Simulation summary

compound, method, remark, incremental formation energy per atom of layer 2 vs. unstrained bulk metal [eV], incremental formation energy per atom of layer 3 vs. unstrained bulk metal [eV]
pseudomorphic Fe on Rh(111), GGA-PBEsol, the same calculation in r2SCAN+rVV10 missed its lab check on wetting; a layer relaxed to another structure in this method, 0.12, 0.22
pseudomorphic Fe on Ag(110), GGA-PBEsol, "the same calculation in r2SCAN+rVV10 missed its lab check on wetting; two layers have merged into one denser, buckled layer", 0.56, -0.14